Computed values

At the scalar-relativistic r2SCAN level, a single gas-phase pair of neutral Ge and Ba atoms (lowest electronic state obtained, classical binary collision, repulsive part of the potential only, energy in the centre-of-mass frame) (remark: not checked against measurements) shows a momentum-transfer cross section (at 100 eV) of 5.09 Å², a momentum-transfer cross section (at 300 eV) of 3.12 Å², a momentum-transfer cross section (at 1000 eV) of 1.72 Å² and a momentum-transfer cross section (at 3000 eV) of 0.900 Å². According to r²SCAN, an O atom (bonded to 1 In, 1 Ga and 2 Zn; 2.81 Å from the defect) at interstitial H (charge -1; as H on metal; nearest metals In at 1.8 Å, Ga at 2.6 Å, Zn at 2.7 Å, Zn at 2.7 Å and In at 2.7 Å) in amorphous In-Ga-Zn oxide (In:Ga:Zn = 2:1:1) (remark: not checked against measurements; a learned potential made the glass; usually not the lowest form at this charge; includes a lasting rearrangement of the glass; without the cell's charged background, about 0.2 eV higher per unit of positive charge; with the core hole its sign may differ) has an initial-state O 1s binding-energy shift (relative to its element's mean in the defect-free film) of -0.39 eV and an initial-state O 1s binding-energy shift (relative to the same atom without the defect) of -0.19 eV. At the transition-state theory on r2SCAN+rVV10 level, the reaction Ta(NtBu)(NMe2)3 → Ta(NtBu)(NMe2)2* + NMe2* (Ta(NtBu)(NMe2)3 = (tert-butylimido)tris(dimethylamido)tantalum) at a full inhibitor layer of (dimethylamino)trimethylsilane (bound by SiMe3(NMe2) → SiC5H14N* + ½ H2; 1.9 per nm²), less one molecule per cell, on clean (0001) facet of Ru (1.57 nm² surface unit cell, gas-phase pressure of 10 Pa) (remark: not checked against measurements; an unconfirmed saddle; with estimated vibrations) shows a Arrhenius activation energy of the reaction from the adsorbed state (250 °C) of 0.24 eV, a log10 of the prefactor of the reaction from the adsorbed state in s⁻¹ (250 °C) of 13.1, a log10 of the rate constant of the reaction from the adsorbed state in s⁻¹ (250 °C) of 10.8, a log10 of the reverse rate constant in s⁻¹ (250 °C) of 11.5 and a log10 of the forward rate per site in s⁻¹, ignoring the reverse reaction (250 °C) of 4.1. According to B2GP-PLYP-D3(BJ)//ωB97X-D3(BJ), gaseous ScI2 (name: scandium diiodide) (remark: not checked against measurements) has a vertical ionization energy of 7.22 eV, an adiabatic ionization energy of 6.87 eV and an adiabatic electron affinity of 1.63 eV.